Computed values

With RPBE//rev-vdW-DF2, we obtain for the reaction Ru(acac)2(CO)2* → Ru(acac)2(CO)* + CO* on Ru(0001) precovered with 5.7 CO per nm² (1.59 nm² cell, acac: acetylacetonate) (remark: any barrier to entering the layer is left out) a transition-state energy relative to the gas-phase reactant of 2.38 eV.
With DFT (LDA), we obtain for (Gd, F) co-doped rutile TiO2 with 1 Gd replacing Ti and 1 F replacing O in 16 formula units (most stable ordering identified (Cm), optimized at zero stress, undistorted rutile axes labeled so that a ≤ b) (remark: the same calculation in r2SCAN+rVV10 missed its lab check; the rutile cell can't hold a distortion that may lower it; the cell is polar, so this may be a frozen ferroelectric's response; undoped rutile TiO2 comes out much too soft) a soft-mode frequency along the a axis of 96 1/cm, a frequency of the soft mode polarized along b of 155 1/cm, a soft-mode frequency (E ∥ c) of 66 1/cm, a soft-mode fraction of the ionic dielectric tensor component ε_ion,aa of 0.16, a soft-mode share of the b-axis lattice permittivity of 0.19 and a soft-mode fraction of the ionic dielectric tensor component ε_ion,cc of 0.41.
Calculations on the reaction Zn* + 2 Cl* + 2 pyridine(g) → Zn vacancy + ZnCl2(py)2(g) (py = pyridine) at a top Zn atom (originally bonded to 4 Cl) on (100)-oriented δ-ZnCl2 surface (periodic surface cell, 1.82 nm² in area) with HSE06-D3(BJ)//r2SCAN+rVV10 (remark: not checked against measurements) yield an overall reaction energy, normalized per atom removed of 0.53 eV.
Calculations on the complex formed by silicon on the hafnium site and a titanium atom occupying a hafnium lattice site in hafnon (HfSiO4) (charge +1, spin 1/2, about C1 symmetry, nucleus: O with 2 Si at 1.65 to 1.72 Å, 2.68 Å from the atom with the most spin) with DFT-HSE06 yield a ¹⁷O hyperfine coupling (Axx + Ayy + Azz)/3 of -6.26 MHz, a ¹⁷O dipolar hyperfine coupling T (A∥ = a_iso + 2T) of -7.52 MHz, a CQ(¹⁷O) of -7.06 MHz, a quadrupole asymmetry parameter of 0.42, a N↑ − N↓ in the atom's Voronoi cell of 0.040 electrons and a s-projected spin magnetization within the atom's PAW sphere of 0.001 electrons.
Calculations on a Zn atom (bonded to 3 O and 1 H; to 4 O without the defect; 1.84 Å from the defect) at an O vacancy holding one H (charge +1; as H on metal; the missing O was bonded to 1 Ga and 3 Zn; nearest metals Ga at 1.8 Å, Zn at 2.3 Å, Zn at 2.4 Å, Zn at 2.5 Å and Zn at 3.6 Å) in amorphous Ga-Zn oxide (Ga:Zn = 1:2) with DFT-r2SCAN (remark: such values missed their lab check; a learned potential made the glass; the sign means little, as η is near 1) yield a ⁶⁷Zn NQCC (C_Q) of -26.0 MHz and a η (EFG) of 0.99.
With r2SCAN+rVV10, we obtain for the band of the antisymmetric Ge-H stretch of GeH3 bonded to Ge (one mode per cell) at the reacting site after the step Ge2H6(g) → GeH3* + GeH3* (at two bonded surface atoms (bare Si and bare Ge)) on Si(110) with adsorbed H covering the rest of the surface (computational cell 1.3 nm² in area) (remark: the product may have lower forms) a ⟨d⟩ of the stretching bonds of 1.532 Å and a Cartesian spring constant between the bonded atoms along the internuclear axis of 15.5 eV/Å².
With RPBE, we obtain for indium diffusion along the Σ5 (210)[001] symmetric tilt grain boundary in fcc rhodium (remark: the same calculation in r2SCAN missed its lab check) a total activation energy for diffusion along [001] of 2.11 eV, a total activation energy for diffusion along [1-20] of 2.35 eV, an activation energy difference relative to bulk diffusion, along the easiest direction of -1.06 eV and a Qgb − Qv + E_seg (minimum over directions, E_seg < 0 for segregation) of -1.81 eV.
With DFT-HSE06, we obtain for a N3≡Si• dangling bond near the Si3N4/Al0.25Ga0.75N polar-face interfaces (1.0 Å into the amorphous Si3N4 from interface 2, the N face, (000-1), of Al0.25Ga0.75N against Si3N4, total charge 0, reaction: Si-H + HF → Si-F + H2) (remark: one path at one site in one model; not checked against measurements) an ETS − EIS of 1.96 eV, an activation energy of the reverse reaction of 1.76 eV and an EFS − EIS of 0.20 eV.
Calculations on a gold atom occupying a zirconium lattice site in monoclinic ZrO2 (No. 14) (charge +2, spin 1/2, about C1 symmetry, nucleus: Au with 6 O at 1.96 to 2.07 Å, part of the defect, 2.89 Å from the atom with the most spin) with DD-PBE0 on HSE06 geometries yield a N↑ − N↓ in the atom's Voronoi cell of -0.003 electrons.
With r2SCAN+rVV10, we obtain for a surface Ti atom (bonded to 5 N, and to F of the adsorbate; level with the adsorbate-free surface's top heavy atom; one of 4 alike) beside the adsorbed product of the step WF6 → WF5* + F* on clean TiN(100) surface (adsorbed at a surface density of 0.86 × 10¹⁴ per cm²) (remark: the program warned about the relaxation's electronic state; the product may have lower forms) a d_min(Ti–N) of 2.06 Å, a longest Ti–N bond length of 2.18 Å and a distance from surface Ti to the bonded F atom of the adsorbate of 2.07 Å.
Calculations on Mn on Ga's site at the As core of the perfect 60° dislocation in GaAs (F-43m) (Burgers vector 1/2⟨110⟩, line along ⟨110⟩, glide plane (111), core structure: glide set, with a 5/7 ring and a single period, one defect per 16.0 Å of line) with DFT-r2SCAN (remark: this method missed its lab check in Si; includes the potential of a charged line, which depends on the cell) yield a defect–dislocation interaction energy at defect charge q = -1, with attraction counted as positive of 0.55 eV and a defect–dislocation interaction energy at defect charge q = +1, with attraction counted as positive of 0.79 eV.
Calculations on Ti on Ga's site next to a vacancy of O in beta-Ga2O3 (C2/m) (on the Ga site with 6 O neighbours at a mean 2.00 Å and the O site with 3 Ga neighbours at a mean 1.87 Å, net spin 0 μB at charge +1 and 1 μB at charge 0) with DFT-HSE06 (remark: the pair isn't bound at some charges; the host also self-traps holes; such values missed their lab check) yield an emission linewidth at 0 K for hole capture by the 0 charge state of 0.53 eV.
With harmonic transition-state theory on RPBE//rev-vdW-DF2, we obtain for the reaction HCOOH* → CHOH* + O* on Mo(110) precovered with 2.7 CH2CHCH2 per nm² (1.12 nm² cell) (remark: any barrier to entering the layer is left out) a log10 of the probability of reaction per impinging gas molecule at 300 °C, provided the layer does not block it of -5.2.
Calculations on the reaction SiH3Cl* → SiH2Cl* + H* on Ni-terminated δ-Ni2Si(100) (axes b < a < c) precovered with 5.7 Cl per nm² (1.05 nm² cell) with RPBE//rev-vdW-DF2 (remark: not checked against measurements; the layer rearranges into a higher form than its reference, and a lower one may exist) yield an energy change of the surface reaction, each species adsorbed on its own of -0.08 eV.
Calculations on the etch step *TiF3 + HF(g) → *TiF3-F + H (on 1 O), where F is shared with Ti, Sr and Sr (HF splitting its H-F bond; once the site has reacted with 3 HF) on tetragonal SrTiO3(001) (clean, TiO2-terminated) (periodic surface cell, 1.21 nm² in area) with r2SCAN+rVV10 (remark: not checked against measurements) yield a ΔE_ads before reaction (negative if bound) of -1.04 eV.
With DFT-r2SCAN, we obtain for cleavage on the (001) plane of titanium oxide TiO2 (No. 136) (tetragonal rutile structure, split between adjacent atomic planes spaced 1.48 Å apart, each face exposing both titanium and oxygen) (remark: not checked against measurements) an unrelaxed cleavage energy (total for both faces) of 5.48 J m⁻², an ideal cleavage strength (rigid separation) of 40.4 GPa, a crack opening at the maximum of the traction–separation curve of 0.49 Å and an ideal work of separation per severed bond (no relaxation) of 1.81 eV.
With G0W0@ωB97X-D3(BJ)//ωB97X-D3(BJ), we obtain for gaseous ZnMe2(OMe2) (name: (dimethyl ether)dimethylzinc) (remark: not checked against measurements) a binding energy of occupied level 14, counted from the highest, with levels of like energy grouped of 21.3 eV, a binding energy of occupied level 15, counted from the highest, with levels of like energy grouped of 21.9 eV, a binding energy of occupied level 16, counted from the highest, with levels of like energy grouped of 24.1 eV and a binding energy of occupied level 17, counted from the highest, with levels of like energy grouped of 32.6 eV.
With optB86b-vdW on r2SCAN geometries, we obtain for Ga on Al's site in AuAl2 (Fm-3m) (remark: not checked against measurements) a heat of solution of gallium (references: bulk Ga and bulk Al) of 0.39 eV.
With r2SCAN+rVV10, we obtain for the band of the O-H stretch of hydrogen-bonded OH bonded to Si (4 modes per cell) at the reacting site before the step O-H* + Hf(NMe2)4 → O-Hf(NMe2)3* + HNMe2 on β-Si3N4(0001) with 6.0 OH/nm² and 6.0 NH/nm² (computational cell 1.5 nm² in area) (remark: such values missed their lab check in r2SCAN+rVV10) a harmonic wavenumber of the lowest mode in the band of 3605 1/cm and a harmonic wavenumber of the highest mode in the band of 3616 1/cm.
Calculations on atomic H adsorbed on Al/Ir-terminated IrAl(110) precovered with 15.6 Al per nm² (1.02 nm² cell) with rev-vdW-DF2 yield a nearest-neighbour H_ads–Al_surf distance of 1.68 Å.
With DFT-r2SCAN, we obtain for a Zn atom (bonded to 4 O; 3.65 Å from the defect) at an O vacancy (charge +2; the missing O was bonded to 1 In, 1 Ga and 2 Zn; nearest metals Zn at 2.2 Å, Ga at 2.3 Å, Zn at 2.4 Å, In at 2.6 Å and Zn at 3.4 Å) in amorphous In-Ga-Zn oxide (In:Ga:Zn = 2:1:3) (remark: such values missed their lab check; a learned potential made the glass) a ⁶⁷Zn NQCC (C_Q) of 34.9 MHz and a η (EFG) of 0.19.
With ωB97M-V/SMD//B3LYP-D4, we obtain for the aqueous oxidation of the Si-Si bond of SiH(NH2)2-SiH3 (a cluster model of silicon-rich nitride) by H2O2 (3 additional explicit water molecules, 1 M etchant, stepwise oxidation) (remark: this method missed its lab check; the change with temperature is unreliable; rough, as its top isn't a saddle) a Gibbs free energy of activation ΔG‡ at 80 °C for the greatest climb from the reactants or any previously reached minimum of 69.5 kJ mol⁻¹ and a log10(k_Eyring/s⁻¹) per bond at 80 °C with 1 mol/L etchant of 2.6.
With DFT-r2SCAN, we obtain for an O atom (bonded to 2 Ga and 2 Zn; 3.05 Å from the defect) at an O vacancy (charge 0; the missing O was bonded to 1 Ga and 2 Zn; nearest metals Ga at 1.4 Å, Zn at 1.5 Å, Zn at 1.8 Å, Ga at 3.3 Å and Ga at 3.4 Å) in Ga-Zn-O in the amorphous phase (Ga:Zn at. ratio 1:1) (remark: not checked against measurements; a learned potential made the glass; with the core hole its sign may differ) an O 1s binding energy shift without final-state effects, relative to the O average in the defect-free film of 0.49 eV and an initial-state ΔBE(O 1s) vs. the same atom without the defect of -0.14 eV.
With ωB97M-V//r2SCAN+rVV10, we obtain for GeH4 adsorbed on bare In0.5Ga0.5As(110) (coverage 0.69 per nm², intact) (remark: the same calculation in r2SCAN+rVV10 missed its lab check; the alloy is an ordered stand-in) an Ead (negative values indicate attraction to the surface) of -0.39 eV.